[LDA] Zn2CdSSe2 in I-4m2, No. 119, (100)-oriented surface, 6.0 Å slab: E_vac − E_CBM = 4.0 eV
[LDA] Mn2AlB2 MAB phase in Cmmm, Pd substituting for Mn, 1 in 10 (remark: doubtful: it includes the strain energy of another functional's geometry): substitution energy = 1.7 eV
[GGA-PBEsol] Ni3Pd4Co5 in Cm, No. 8, neutral missing Co atom (next to 6 Co, 5 Ni and 1 Pd), supercell of 36 atoms: mean outward relaxation of the nearest neighbours around the defect = -0.007 angstrom, maximum host-atom displacement = 0.084 angstrom
[HISS] LaY5As6 in C2/m, neutral As interstitial, 36-atom cell: DOS within ~0.4 eV of E_F = 0.102 states/eV per atom
[WC] GaPtSc in Pnma, No. 62, Ta-on-Sc substitution, substituted fraction x = 1/8: DOS within ~0.4 eV of E_F = 0.521 states/eV per atom
[r²SCAN] Al2SrAs2 in P6_3/mmc, No. 194, (11-20)-oriented surface, 8.0 Å slab: E_vac − E_CBM = 3.1 eV
[HSE] TiSb3P in Pm, No. 6 (remark: doubtful: the cell and its end members may not have kept one structure): alloy formation enthalpy from the Cmmm parent compounds TiP4 and TiSb4 = 46.76 meV atom⁻¹
[HSE] Cs3KS2 in P-4m2: volume per atom = 43 Å3/atom